GGA-PBEsol run on amorphous SiO2 with 4.1 OH per nm², band of the O-H stretch of hydrogen-bonded OH bonded to Si (one mode per cell) at the reacting site after the step O-H* + HfCl4 → O-HfCl3* + HCl, 1.5 nm² cell (remark: one small patch, and a learned potential made the glass; the product may have lower forms) finished: average interatomic distance in the bonds that stretch = 0.992 Å
GGA-PBEsol run on otherwise H-covered Si(110), band of the antisymmetric Si-Cl stretch of Cl bonded to Si (one mode per cell) at the reacting site after the step SiHCl3(g) → SiHCl2* + Cl* (at two bonded surface atoms (bare Si and bare Si)), 1.3 nm² cell (remark: the product may have lower forms) finished: average interatomic distance in the bonds that stretch = 2.060 Å
rev-vdW-DF2 run on bare beta-Si₃N₄ (0001), band of the C-H stretch of CH3 bonded to N (the 2nd highest in wavenumber of 3 such; one mode per cell) at the reacting site after the step Hf(NEtMe)4 → Hf(NEtMe)3* + NEtMe*, cell area 1.5 nm² (remark: the product may have lower forms) finished: average interatomic distance in the bonds that stretch = 1.113 Å